DFT results

DFT-r2SCAN gives a (0001)-oriented surface of In2TeSe2 [R-3m, rhombohedral] a surface energy per unit area of 0.04 J/m2.

DFT-r2SCAN predicts that L12 Ni3Pt [Pm-3m] has a magnetization M of 0.71 μB/atom. Experimentally, it has a saturation moment per atom of 0.38 μB (Cu3Au type (L1_2), ordered, annealed, ordered; extrapolated to 0 K).

DFT-r2SCAN predicts that Hf3CBi [Cmcm, orthorhombic] has a crystallographic density D_x of 13.39 g/cm³, a formation energy with respect to competing phases of -5 meV atom⁻¹, an E_coh per atom of 6.42 eV/atom and a density of states at the Fermi level of 0.41 per eV per atom.

r2SCAN+D4 gives Zr5As2Te4 [C2/m, monoclinic] a formation energy per atom of -1.18 eV/atom.

DFT-r2SCAN gives Ge2Te3 [P-3, trigonal] a crystallographic density D_x of 4.36 g/cm³, a formation energy with respect to competing phases of -6 meV atom⁻¹ and an E_coh per atom of 2.98 eV/atom.

r2SCAN+rVV10 gives barium disulfide [C2/c, monoclinic] a calculated smallest direct band-gap energy E_g,dir of 1.95 eV.

DFT-HSE06 gives ilmenite FeTiO3 [R-3] a maximum local magnetic moment of 3.45 Bohr magnetons, a magnetisation μ_0M of 0.00 T and an energy change from FM to the most stable non-FM ordering of -8 meV per magnetic atom. In the lab, it shows an ordered moment of 4 μB (for Fe, approximate, neutron diffraction).

DFT-HSE06 gives Bi2P4O13 [C2/c, monoclinic] a calculated smallest direct band-gap energy E_g,dir of 6.37 eV and a calculated band-gap energy (incl. SOC) of 5.32 eV.